Simulation summary

| crystal | space group | system | theory | remark | result |
|---|---|---|---|---|---|
| TaN | P-6m2 | unsupported (0001) film with a thickness of 1.3 nm, made, 9 atomic layers thick, Ta-terminated top and bottom, top side covered with 6.7 ordered H adatoms per nm² | PBEsol on rescaled r2SCAN geometries | this method missed its lab check on elements' work functions | (Φ_top + Φ_bottom)/2 4.97 eV |
| a-In-Zn-O (cation ratio In:Zn = 1:2) | - | O atom (neighbours Zn at 1.91 Å (which has 4 O), Zn at 1.94 Å (4 O), Zn at 1.97 Å (4 O), Zn at 2.01 Å (4 O)), pristine, quenched model 2, 1 eV broadening, energies calibrated against the measured ZnO peak | r2SCAN with half a core hole | such values missed their lab check; a learned potential made the glass | O K-edge absorption onset at a cross section of 0.25 Mb 532.62 eV; normalized first moment of the O K-edge XAS spectrum over 528–548 eV 539.13 eV; position of the 1st of 3 absorption peaks at the O K edge 535.3 eV; energy of the 2nd of 3 maxima in the oxygen K-edge X-ray absorption spectrum 537.1 eV; O K-edge XANES peak position (peak 3 of 3) 544.4 eV |